Task: estimate the WC result for BaLaKS3 (Cmcm) (remark: doubtful: it includes the strain energy of another functional's geometry).
Answer: formation energy per atom -1.74 eV atom⁻¹

Q: What does MS2 give for Mg2LaSi2 (P4/mmm) (remark: doubtful: it includes the strain energy of another functional's geometry)?
A: The formation energy per atom is -0.47 eV atom⁻¹.